When an adatom of Au on free-standing monolayer arsenene (buckled honeycomb) is calculated with hybrid DFT (HSE06) (remark: such sites, shapes and spins missed their lab check), the height of the Au atom above the sheet's outer atomic plane (charge 0) is 1.76 Å, the Bader charge of the Au atom (charge 0) is -0.16 e, the net spin moment (charge -1) is 0.0 μB, the distance from the Au atom to its nearest neighbour, As (charge -1) is 2.74 Å, the height of the Au atom above the sheet's outer atomic plane (charge -1) is 1.86 Å and the Bader charge of the Au atom (charge -1) is -0.36 e.